Simulation summary

Crystal	Symmetry	Method	Result
rhombohedral Ag<sub>2</sub>HfTeO<sub>6</sub>	R3	r2SCAN meta-GGA	energy above hull 42 meV/atom; cohesive energy 4.72 eV/atom; density 7.37 g/cm³; formation energy with spin-orbit coupling -1.564 eV/atom
cubic CaCu<sub>3</sub>Fe<sub>2</sub>Sb<sub>2</sub>O<sub>12</sub>	Pn-3	r²SCAN+U	site moments (Cu) -0.68 μB; site moments (Fe) 4.02 μB
monoclinic Li<sub>2</sub>Sr<sub>5</sub>Cl<sub>12</sub>	C2/m	HSE06 hybrid DFT	computed band gap 6.20 eV
MgNiIr2	C2/m	r2SCAN meta-GGA	states at the Fermi level 0.84 per eV per atom
B2H6	P21/c	HSE06 hybrid DFT	computed least direct gap 6.93 eV; computed band gap with spin-orbit coupling 6.80 eV
monoclinic YCoF<sub>7</sub>	P2<sub>1</sub>/c	r²SCAN+U	hole mass (at 16° from the normal to the ab plane) 7.4 m_e; hole mass (along b) 24 m_e
monoclinic RaPbI<sub>4</sub>	C2/m	r²SCAN+rVV10	electron mass within layers 0.40 m_e; electron density of states mass 0.75 m_e; effective density of conduction states at 300 K 1.6e+19 per cm³; distance to the next conduction band 0.90 eV; hole mass 1.6 m_e; hole mass within layers 1.5 m_e
orthorhombic Mg<sub>14</sub>ZrAl	Amm2	r2SCAN meta-GGA	unscreened plasma energy of free electrons 4.03 eV; least unscreened plasma energy over polarisations 3.45 eV; lowest plasmon 11.62 eV; plasmonic quality −ε1/ε2 at 633 nm 1.2; sunlight absorbed by an opaque piece 21 %; daylight through a 10 nm film 20 %
Y4PTe3	I4/mmm	r²SCAN+rVV10	states at Fermi level with spin-orbit coupling 0.39 per eV per atom
monoclinic oxonium hydrogen sulfate	P2<sub>1</sub>/c	r²SCAN+rVV10	mean Bader charge (H) 0.68 e; mean Bader charge (S) 4.06 e; mean Bader charge (O) -1.36 e
hexagonal Tm<sub>6</sub>Co<sub>30</sub>P<sub>19</sub>	P-6	r2SCAN meta-GGA	states at the Fermi level 0.33 per eV per atom
MgIn2F4	C2/c	r2SCAN meta-GGA	energy above hull 63 meV/atom; cohesive energy 4.08 eV/atom; density 4.71 g/cm³
orthorhombic Sr<sub>2</sub>AgF<sub>8</sub>	Immm	r2SCAN meta-GGA	electron mass (along b) 1.8 m_e
CaZr4Zn5	P4/mmm	r2SCAN meta-GGA	states at the Fermi level 0.26 per eV per atom
triclinic NpB<sub>12</sub>H<sub>12</sub>	P1	r2SCAN meta-GGA	other spins edge below the valence band top 5.16 eV; other spins edge above the conduction band bottom 0.17 eV
triclinic Ge<sub>7</sub>Si<sub>25</sub>	P1	r2SCAN meta-GGA	elastic constant (C45) 13.4 GPa; elastic constant (C46) 0.0 GPa; elastic constant (C56) 0.0 GPa
tetragonal SrMg<sub>8</sub>Ir<sub>4</sub>	I4/mmm	r2SCAN meta-GGA	electrons per atom (filled shells, Ir 5d) 8.6; band centre from the Fermi level (filled shells, Ir 5d) -2.25 eV
Hf2Ni	I4/mcm	r2SCAN meta-GGA	field gradient Vzz (Hf) -16.2 ×10²¹ V/m²; field gradient's asymmetry (Hf) 0.75; quadrupole coupling size (Hf) 1322 MHz; highest NQR line (Hf) 266 MHz; field gradient Vzz (Ni) 1.16 ×10²¹ V/m²; field gradient's asymmetry (Ni) 0.00
LiO2	P21/c	HSE06 hybrid DFT	hole mass in the heaviest direction 10 m_e; hole density of states mass 3.4 m_e; effective density of valence states at 300 K 1.6e+20 per cm³
hexagonal Ti<sub>6</sub>PdSe<sub>2</sub>	P-62m	r2SCAN meta-GGA	resistivity times mean free path along worst axis 66.3 ×10⁻¹⁶ Ω m²
rhombohedral Na<sub>4</sub>Y<sub>3</sub>BiS<sub>8</sub>	R-3m	r2SCAN meta-GGA	electron mass (in the ab plane) 0.67 m_e; electron mass (along c) 0.91 m_e
tetragonal manganese monoboride	I4<sub>1</sub>/amd	r2SCAN meta-GGA	states at the Fermi level per eV per atom of its element (Mn 3d) 0.47; states at the Fermi level per eV per atom of its element (B 2p) 0.076
orthorhombic Fe<sub>3</sub>Co<sub>3</sub>Ge<sub>2</sub>	Pmmm	r2SCAN meta-GGA	volume 11.6 Å³/atom
monoclinic Li<sub>2</sub>FeF<sub>4</sub>	P2<sub>1</sub>/c	HSE06 hybrid DFT	computed least direct gap 4.35 eV